First-principles data

Compound	Space group	Functional	Remark	Highest zone-center phonon [cm-1]
KAg2SbS4	I-42m	vdW-DF-C09	doubtful: it relaxed to a cell whose proportions differ from the given one's by over 8%; without LO-TO splitting	353